DFT results

| Formula | Space group | System | Functional | Remark | Result |
|---|---|---|---|---|---|
| Ta2AlO6 | P42/mnm | (100) surface, 9.3 Å film | r2SCAN+rVV10 | - | EA 4.0 eV |
| La7Ir3 | P63mc, No. 186 | - | OFR2 | - | DOS within ~0.4 eV of EF 1.086 states/eV per atom |
| CdGaNO | Pca21, No. 29 | - | r²SCAN | - | average electron effective mass 0.14 m_e |
| Pb7Se6Te | P-1, No. 2 | neutral V_Se (site 2 of 3), 28-atom cell, from the pure elements | TPSS | doubtful: it includes the strain energy of another functional's geometry | E_f 2.5 eV |
| Mn2InTaO6 | R3, No. 146 | - | WC | - | theoretical largest spacing between adjacent energy levels near the Fermi level 1.236 eV; theoretical highest occupied to lowest unoccupied eigenvalue gap 1.236 eV |
| HfMn2 | P63/mmc, No. 194 | - | OFR2 | - | DOS within ~0.4 eV of EF 1.036 states/eV per atom; spin polarization near the Fermi level 26.29 %; largest atomic spin magnetic moment 1.393 μ_B |
| NiZrP2 | P4/nmm | - | GGA-PBEsol | - | ΔHf -1.1 eV per atom |
| PdCuZn2 | P4/mmm, No. 123 | Pt_Pd, 1 in 8 | r²SCAN | - | substitution energy E_sub -0.2 eV |
| Y2Se2Te | Immm, No. 71 | - | SCAN+rVV10 | doubtful: it includes the strain energy of another functional's geometry | ΔHf -2.0 eV per atom |
| YAuAgIn | F-43m | - | PET-OMAD-S (machine-learned potential) | - | atomic volume 20 Å³ per atom |
| Ti6Bi2N | P-3m1, No. 164 | neutral H_i, 27-atom cell | HSE | - | DOS within ~0.4 eV of EF 0.597 states/eV per atom |
| (001) Ag8Sn surface | I4/mmm, No. 139 | 4.1 Å film | HSE | doubtful: it includes the strain energy of another functional's geometry | specific surface energy 0.8 J m-2 |
| VMo6 | R-3m, No. 166 | neutral vanadium-on-molybdenum antisite (next to 8 Mo), 28-atom cell | HSE12s | - | DOS within ~0.4 eV of EF 0.418 states/eV per atom |
| (10-10) MgZr6Bi2 surface | P-62m, No. 189 | 13.5 Å film | GGA-PBEsol | - | specific surface energy 1.5 J m-2 |
| (110) ScIrCoSn surface | F-43m, No. 216 | 4.4 Å film | GGA-PBEsol | - | specific surface energy 1.4 J m-2 |
| Fe6BGe2 | P-62m, No. 189 | Si_Ge, 1 in 6 | PBEsol+DMFT | - | largest long-lived d-shell local moment in the paramagnetic state 1.695 μ_B; maximum equal-time d-shell moment 2.235 μ_B |